Computed values

SrCaTiO₄ (Ama2, #40) | r2SCAN | net spin moment 0.00 μ_B/atom
Cs₂AgInCl₆ double perovskite | r2SCAN | density 4.00 g/cc | decomposition energy (negative if stable) -17 meV per atom | cohesive energy of the solid 3.13 eV/atom
Cs₄PbMnSe₄ (I4̄, #82) | PBE | net spin moment 0.00 μ_B/atom
GdTiNbN₄ (I2₁2₁2₁, #24) | r2SCAN | maximum local magnetic moment 6.85 μB | Js 0.00 T | magnetic energy difference ΔE = E_other − EFM (lowest-energy other order) -1 meV per magnetic atom
Na₂PdO₂ (C2/m, #12) | r²SCAN+rVV10 | net spin moment 0.00 μ_B/atom
MnGe4Te5 (P3m1) | r2SCAN | formation energy from the elements -0.15 eV/atom
H₃AsO₄ (P1, #1), NM calculation | r²SCAN+rVV10 | calculated VBM–CBM gap 4.16 eV
YbZnF₄ (I4₁/a, #88) | r2SCAN | density 6.59 g/cc | decomposition energy (negative if stable) 80 meV per atom | cohesive energy of the solid 4.48 eV/atom
MgB₂O₄ (C2, #5) | r²SCAN0 | calculated direct band gap 10.28 eV | density 3.43 g/cc
ThSbS (Pnma, #62) | r2SCAN | average volume per atom 26.1 Å^3/atom
ErPdPb (P6̄2m, #189) | PBE (remark: 4f levels left out) | calculated VBM–CBM gap 0.00 eV
Na3Cu2O4 (P21/c) | r2SCAN | maximum local magnetic moment 0.59 μB | Js 0.00 T | magnetic energy difference ΔE = E_other − EFM (lowest-energy other order) -12 meV per magnetic atom
RbCuCoF₇ (Imma, #74) | r²SCAN+U | net spin moment 0.20 μ_B/atom
h-BaTiO₃ | HSE06 | calculated direct band gap 3.36 eV | density 5.92 g/cc [experiment: density 5.806 g/cm³ (hexagonal); BaTiO3 (tetragonal, P4mm): smallest direct gap 3.05 eV (single crystal, 298 K, from k^2 extrapolation, optical absorption edge)]
Cu₂MgTiO₄ (P2/m, #10), NM calculation | r2SCAN | density 4.84 g/cc | cohesive energy of the solid 5.38 eV/atom
BeSiO₃ (Ibam, #72) | r2SCAN | ε_elec from r2SCAN 2.53